Calculated properties

a-In-Ga-O (cation ratio In:Ga = 2:1), In atom (bonded to 5 O; 3.33 Å from the defect) at an O vacancy holding one H (charge +1; as H on metal; the missing O was bonded to 2 In and 1 Ga; nearest metals Ga at 1.9 Å, In at 2.1 Å, In at 2.7 Å, In at 3.3 Å and In at 3.5 Å) by LAK on r2SCAN geometries (remark: such values missed their lab check, which had only other elements; a learned potential made the glass) => ¹¹⁵In nuclear quadrupole coupling constant (C_Q) 142 MHz
Ni2Al3 (P-3m1), Fe migration by the vacancy mechanism, on Ni's site, paired with a vacancy of Ni by optB86b-vdW on r2SCAN geometries (remark: not checked against measurements; the whole cell distorts, so it may depend on the cell's size; activation energies built on it missed their lab check) => migration barrier within the (001) plane 2.71 eV, upper bound on the migration barrier for three-dimensional diffusion 2.71 eV, maximum saddle-point energy of the dopant-moving jumps, with the lowest dopant–vacancy pair as zero 2.71 eV
hydroxylated α-cristobalite SiO<sub>2</sub>(101) (single silanols, 4.9 OH/nm²), band of the bend of OH bonded to Si (mixed with the Si-O stretch of OH bonded to Si; motion of the slab's own bonds; 2 modes per cell) at the reacting site before the step O-H* + Mo(NtBu)2(NMe2)2 → O-Mo(NtBu)2(NMe2)* + HNMe2, A<sub>cell</sub> = 1.6 nm² by GGA-PBEsol (remark: not checked against measurements; rough, from few k-points) => IR band intensity per simulation cell (sum over both field directions parallel to the surface) 190 km/mol
the gas-phase dissociative electron attachment e⁻ + Cu(acac)(thf) → Cu(acac)⁻ + THF, acac: acetylacetonato, thf: tetrahydrofuran by r2SCAN-D4//ωB97X-D3(BJ) (remark: not checked against measurements) => thermochemical onset at 0 K 0.47 eV
cubic Y<sub>2</sub>O<sub>3</sub>, pair made of a H interstitial and substitutional Si on the Y site, charge 0, C3 symmetry, local vibrational mode: the 2nd highest of 4, a bend or wag of H across its bond to Si, 2-fold degenerate by r²SCAN (remark: the structure may be metastable in r2SCAN) => mode frequency (harmonic) 920 1/cm, harmonic vibrational frequency ω calculated with the smaller number of displacements used for comparing DFT functionals 922 1/cm, wavenumber ν̃ in the harmonic approximation for ²H on the defect's H site 675 1/cm
Zn monomer at a close-packed step on Ir(100) by GGA-PBEsol (remark: the same calculation in r2SCAN+rVV10 missed its lab check on metal adatoms) => adsorption energy at the base of the step, with respect to an isolated atom (negative means binding) -3.082 eV
Ni on Si's site near the interface of pseudomorphic Si0.75Ge0.25 on Si(001), depth 2.1 Å in Si<sub>0.75</sub>Ge<sub>0.25</sub> from interface 1, 4 Si nearest neighbours by TASK (remark: one site in one model) => U_eff (q = 0) 0.48 eV, U_eff (q = -1) 0.43 eV
ZrO<sub>2</sub> (polar orthorhombic, No. 29) doped with Sc on 6.25% of cation sites and Cl on 3.12% of anion sites, fully relaxed, one Zr<sub>30</sub>Sc<sub>2</sub>O<sub>62</sub>Cl<sub>2</sub> special quasirandom structure (SQS), single-domain, x_1 along the long axis and x_3 along P, with P referenced to fluorite by r²SCAN (remark: not checked against measurements) => elastic stiffness C<sub>44</sub> 79 GPa, elastic stiffness C<sub>55</sub> 76 GPa, elastic stiffness C<sub>66</sub> 111 GPa
In adatom on Zr(0001) by transition-state theory on r2SCAN+rVV10 with PBEsol's prefactor (remark: this method missed its lab check on barriers; the slab's magnetism may be an artefact) => single-path hopping rate in the most favorable direction at 25 °C 2.4e+10 s⁻¹, single-path hopping rate in the most favorable direction at 100 °C 5.6e+10 s⁻¹
m-ZrO<sub>2</sub>, pair made of substitutional Ta on the Zr site and substitutional N on the O site, charge -1, spin 1/2, on the O site with 4 Zr at a mean 2.21 Å, about C1 symmetry, nucleus: N with 1 Ta at 2.11 Å and 3 Zr at 2.12 to 2.19 Å, part of the defect, 2.11 Å from the atom with the most spin by DD-PBE0 on HSE06 geometries => ¹⁴N Fermi contact hyperfine constant -3.73 MHz, ¹⁴N anisotropic hyperfine constant b (A∥ = a + 2b) 1.13 MHz, quadrupolar coupling constant C<sub>Q</sub> for nitrogen-14 0.70 MHz, net spin within the atom's Voronoi cell 0.029 electrons
NbSi<sub>2</sub>-on-NbSi<sub>2</sub>(10-12) thermal ALD (Si termination, Nb(N(CH<sub>3</sub>)<sub>2</sub>)5 first, Si<sub>3</sub>H<sub>8</sub> second), doses: 10 Pa for 2 s then 100 Pa for 10 s, with 5 s purges by a mean-field microkinetic model on rev-vdW-DF2 (worse than guessing on published processes) (remark: this model missed its lab check; growth from the precursor alone may be false; the model has no sink for the precursor's carbon, so any that stays limits growth; saturation is unsure, as dense layers rebuild the surface; no growth of NbSi2, with solid C favoured; that may be false, as this functional puts deposition too far uphill) => net growth per cycle (GPC) of Nb at 300 °C 0.00 atoms/nm², net growth per cycle (GPC) of Si at 300 °C 0.0060 atoms/nm²
otherwise H-covered Ge(001)-2×1, reaction AlCl3(g) → AlCl2* + Cl* (dissociative adsorption) at the two atoms of one dimer (bare Ge and bare Ge), 2.56 nm² cell by HSE06-D3(BJ)//r2SCAN+rVV10 (remark: not checked against measurements) => ΔE<sub>ads</sub> before reaction (negative if bound) -2.02 eV, energy change on going from the separated reactants to the product -1.60 eV